DFT results

* Ca1 Cu2 O2 (space group I4_1/amd, no. 141), (100)-oriented surface: DFT (r2SCAN) E_vac − E_VBM 4.0 eV
* F1 Mg2 N1 (space group R-3m, no. 166), (0001)-oriented surface: DFT (r2SCAN) E_vac − E_VBM 4.2 eV
* beta-NaFeO2-type LiGaS2, (010)-oriented surface: DFT (r2SCAN) E_vac − E_VBM 6.6 eV
* ScBO3 (space group P21), (100) surface: DFT (r2SCAN) E_vac − E_VBM 7.2 eV
* ordered Zr0.5Ti0.5O2 (space group C2/m, no. 12), (001)-oriented surface: DFT (r2SCAN) E_vac − E_VBM 7.0 eV
* As2 Se3 (space group C2/m, no. 12), (100)-oriented surface: r2SCAN+D4 E_vac − E_VBM 5.3 eV
* Li2Fe2Ru2O9 (space group Pbcn), (100) surface: DFT (r2SCAN) E_vac − E_VBM 5.5 eV
* O2 Sr1 (space group R-3, no. 148), (01-12)-oriented surface: DFT (r2SCAN) E_vac − E_VBM 3.9 eV
* NaTh2AgSb2O2 (space group P-4m2), (112) surface: DFT (r2SCAN) E_vac − E_VBM 3.8 eV
* CO2 (space group P42/mnm), (101) surface: DFT (r2SCAN) E_vac − E_VBM 9.2 eV
* Ba2 Si1 Te4 (space group P2_1/m, no. 11), (10-1)-oriented surface: DFT (r2SCAN) E_vac − E_VBM 4.2 eV
* RbK2LiGe2Si2 (space group Pmmn), (110) surface: DFT (r2SCAN) E_vac − E_VBM 2.7 eV
* pyrochlore Cd2Ru2O7, (110)-oriented surface: DFT (r2SCAN) E_vac − E_VBM 5.9 eV
* Cs2 F5 La1 (space group Pnma, no. 62), (101)-oriented surface: DFT (r2SCAN) E_vac − E_VBM 6.9 eV
* P2 S6 Ti1 (space group Fdd2, no. 43), (110)-oriented surface: DFT (r2SCAN) E_vac − E_VBM 6.2 eV
* Be4Ge5As6Po (space group F-43m), (110) surface: DFT (r2SCAN) E_vac − E_VBM 4.9 eV
* BeNi3O4 (space group R3m), (11-20) surface: DFT (r2SCAN) E_vac − E_VBM 4.8 eV
* Ca2 O6 Re1 Ti1 (space group P2_1/c, no. 14), (11-2)-oriented surface: DFT (r2SCAN) E_vac − E_VBM 4.2 eV
* As2TeSeS (space group P21/c), (010) surface: r2SCAN+rVV10 E_vac − E_VBM 5.2 eV
* Cl20 H20 K1 N5 Ta6 (space group Cm, no. 8), (010)-oriented surface: DFT (r2SCAN) E_vac − E_VBM 4.3 eV
* C18H16N4S2 (space group P2_1/c, no. 14), (100)-oriented surface: r2SCAN+rVV10 E_vac − E_VBM 3.6 eV
* Ga2 S7 V4 (space group C2/m, no. 12), (001)-oriented surface: DFT (r2SCAN) E_vac − E_VBM 4.0 eV
* GaTi2SbO8 (space group Immm), (100) surface: DFT (r2SCAN) E_vac − E_VBM 7.8 eV
* O1 V1 (space group R-3m, no. 166), (11-1)-oriented surface: DFT (r2SCAN) E_vac − E_VBM 3.3 eV